Calculated properties

r2SCAN predicts that CaYbHf2O6 in P21/m has a volume of 12.7 Å³/atom.
r2SCAN+rVV10 predicts that Hg3In2Te4 in C2/c has a density of 7.74 g/cm³, an energy above competing phases of 83 meV/atom and a cohesive energy of 2.16 eV/atom.
r2SCAN+rVV10 gives Pt3S2Br2 in Immm a volume of 21.6 Å³/atom.
r2SCAN+U+rVV10 gives Cs2KMnCl6 in I4/mmm a density of 3.16 g/cm³ and an energy above competing phases of 13 meV/atom.
r2SCAN predicts that Cs2GeP2 in Ibam has an energy given off on taking up O2 of 7.95 eV per molecule and a mass that the first step takes up as O2 of 4.6 %.
r2SCAN+rVV10 predicts that Ba3Yb2O5Br in P4/mmm has a volume of 20.6 Å³/atom.
HSE06 gives Be2BrCl3 in P21 a formation energy of -1.45 eV/atom.
r2SCAN+rVV10 predicts that PtUN2Br2 in Pmma has a density of 8.79 g/cm³, an energy above competing phases of 444 meV/atom, a cohesive energy of 4.75 eV/atom and a states at Fermi level of 0.08 per eV per atom.
r2SCAN gives Ba2UHfO6 in Fm-3m a formation energy of -3.51 eV/atom.
r2SCAN+D3 predicts that (N2S3)(AsF6)2 in P1 has a density of 3.12 g/cm³.
r2SCAN predicts that NaAgI2 in P4/nmm has a density of 5.16 g/cm³ and a cohesive energy of 2.48 eV/atom.
r2SCAN predicts that Sc2RhAl3 in P63/mmc has a largest atomic moment of 0.12 μB, a magnetisation of 0.04 T, a size of the spin polarisation at Fermi level of 19 % and a lead of parallel spins over the best other order of 5 meV per magnetic atom.
PBE gives RbAgSe in P63/mmc a density of 4.87 g/cm³, an energy above competing phases of -37 meV/atom and a cohesive energy of 2.67 eV/atom.
a test of r2SCAN+U's magnetic order (no splitting calculated) gives Ti2O3 in C2/c a mean altermagnetic splitting in HSE06 of 0.000 eV.
r2SCAN predicts that Mg2PtAu3 in P4/mmm has a net magnetic moment of 0.00 μB/atom.
r2SCAN+U gives Fe2GaMoO6 in R3 a formation energy of -1.85 eV/atom.